Computed values

formula  space group  functional  remark  net moment [μB/atom]
In8Se12S3  C2/c, No. 15  r²SCAN+rVV10  -  0.0
Cu11Ca3  Immm, No. 71  r²SCAN+rVV10  -  0.0
Cr7Ca8AsF40  P-1, No. 2  r²SCAN+U  the magnetic order is undecided  0.1
holmium dititanate (Ho2Ti2O7)  Fd-3m, No. 227  PBE0  4f moments left out  0.0
alpha-trilithium hexahydroaluminate  -  HSE06  -  0.0
spinel cadmium indium selenide  Fd-3m, No. 227  r²SCAN+rVV10  -  0.0
CdAg2GeTe2S2  C2, No. 5  r²SCAN+rVV10  -  0.0
Zn4BeS5  I-4  r2SCAN  -  0.0
In3SiCN3  Pm, No. 6  HSE06  -  0.0
HfMg  P4/nmm, No. 129  r2SCAN  -  0.0
Zr2Hf5N2  C2/m, No. 12  r2SCAN  -  0.0
Zr3HfO8  P1, No. 1  r2SCAN  -  0.0
YIrO4  P2/c  r2SCAN  -  0.0
Sc5Sb2Te2  Cmce, No. 64  r²SCAN+rVV10  -  0.0
Li2Ti2Sb2O  I4/mmm  r2SCAN  -  0.0
Ba3CoC3N3  P6_3/m, No. 176  r²SCAN+rVV10  -  0.0